Calculated properties

Q: What does SevenNet-0+D3(BJ) (machine-learned potential) give for Ga2Al2SbAs3 [Cm]?
A: The bulk modulus is 62 GPa.

Task: estimate the GGA-PBEsol result for tetragonal ScHfCu₂ [P4/mmm, #123].
Answer: lattice constant a 3.197 Å, lattice constant c 6.450 Å, density 8.830 g/cm³, mean distance to the nearest neighbour 2.762 Å and mean distance from Cu to its 14 nearest neighbours 2.961 Å

Task: estimate the r²SCAN result for a mercury-on-sodium substitution in rhombohedral Na₂MgC₂O₆ [R-3, #148] (1 in 8).
Answer: net spin moment of the cell 0.999 μB and largest spin moment on one atom 0.421 μB

Task: estimate the SevenNet-l3i5 (machine-learned potential) result for a neutral vacant oxygen site (next to 1 Pd) in orthorhombic Sr₂PdO₃ [Immm, #71] (under +3.6% of biaxial strain in the (001) plane, 30-atom cell, from the pure elements).
Answer: formation energy 3.16 eV